Calculated properties

rev-vdW-DF2 predicts that the (100) surface of HfZrO4 [Cmmm] (13.8 Å film) has an EA of 4.0 eV.

r2SCAN+D3(BJ) gives a two-dimensional structure of Mo₂S₃Te [Cm] (1-layer) (remark: doubtful) an EA of 4.7 eV.

GGA-PBE predicts that ZnSn₂O₅(001) [Cmcm] (film thickness 10.4 Å) has an EA of 5.9 eV.

GGA-PBE gives Sn₃SeTe₂(101̄0) [P3̄m1] (film thickness 7.6 Å) an EA of 4.1 eV.

rev-vdW-DF2 gives a two-dimensional structure of BiSb₅Se₂Te₇ [Cm] (number of layers: 2) (remark: doubtful) an EA of 4.9 eV.

GGA-PBEsol predicts that a sheet of Bi3SbTe6 has an EA of 4.4 eV.

HSEsol gives the (001) surface of PbF2 [P212121] (12.1 Å film) an EA of 2.0 eV.

PBEsol+D3(BJ) predicts that a sheet of CdHgBr4 has an EA of 4.3 eV.

GGA-PBE predicts that Mg₂Cd₃SeTe₄(010) [Cm] (film thickness 6.9 Å) has an EA of 3.7 eV.

PBE+D3(BJ) gives a two-dimensional structure of Sb₄S₅Se [Cm] (number of layers: 2) (remark: doubtful) an EA of 4.9 eV.

PBE0@PBE gives a film, in (112̄0) orientation, of SrPbCl₄ (t_film ≈ 8 Å, surface ∥ parent {110}_cubic) an EA of 2.1 eV.

PBEsol+D3(BJ) predicts that the (11-20) surface of AlGaO3 [R3c] (4.9 Å film) has an EA of 4.8 eV.

HSE06@PBE gives Al₃PSb₂(100) [Imm2] (film thickness 6.3 Å) an EA of 4.9 eV.

rVV10 predicts that a sheet of Ge2SSe [Pmc21] (3 layers) (remark: doubtful) has an EA of 3.6 eV.

LDA predicts that a sheet of Hf2TiSnS8 [Pm] (2 layers) (remark: doubtful) has an EA of 6.1 eV.

GGA-PBEsol predicts that a film, in (110) orientation, of ScN (~10 Å thick) has an EA of 3.0 eV.

rev-vdW-DF2 predicts that CsCuO(100) [Cmcm] (film thickness 11.8 Å) has an EA of 1.9 eV.

r2SCAN+rVV10 predicts that Al₂NP(112̄0) [P3m1] (film thickness 7.0 Å) has an EA of 3.6 eV.

LDA gives 2H-GaP(112̄0) (film thickness 9.6 Å) an EA of 4.2 eV. Experiment gives GaP (zincblende, F-43m) an electron affinity of 3.8 eV (298 K).

rVV10 gives NaCl-type CsCl(001) (film thickness 7.1 Å) an EA of 1.5 eV.

AM05 gives rocksalt PbSe(110) [Fm3̄m] (film thickness 11.0 Å) an EA of 4.3 eV. Experiment gives PbSe (Fm-3m) an electron affinity of 4.2 eV.

PBE+D3(BJ) gives a two-dimensional structure of MgZnCl₄ [C2/m] (number of layers: 2) an EA of 3.4 eV.

HSE06@PBE predicts that GeSi₅(100) [I4̄m2] (5.9 Å thick hydrogen-passivated film) has an EA of 3.0 eV.

LDA predicts that MgCd₃O₄(010) [Cm] (film thickness 7.1 Å) has an EA of 5.2 eV.

GGA-PBE gives AlGaMgO₄(112̄0) [R3m] (film thickness 6.3 Å) an EA of 3.7 eV.

LDA gives ferroelectric LiNbO₃(112̄0) [R3c] (film thickness 10.3 Å) an EA of 4.2 eV. In the lab, LiNbO3 (R3c) shows an electron affinity of 1.5 eV.

LDA gives a two-dimensional structure of HfSSe [P2/m] (1-layer) an EA of 5.5 eV.

GGA-PBEsol predicts that Sr₂MoRuO₆(100) [I4/m] (film thickness 11.2 Å) has an EA of 3.9 eV.

GGA-PBEsol predicts that ZnGeN₂(112̄0) [R3m] (film thickness 4.8 Å) has an EA of 5.1 eV.

GGA-PBEsol predicts that CsCl-type RbBr(110) [Pm3̄m] (film thickness 8.6 Å) has an EA of 1.6 eV.

GGA-PBEsol predicts that LaSi₂NbO₈(100) [I4̄m2] (film thickness 6.9 Å) has an EA of 4.6 eV.

optB88-vdW gives a two-dimensional structure of Janus PtSSe [P3m1] (number of layers: 3) (remark: doubtful) an EA of 5.9 eV.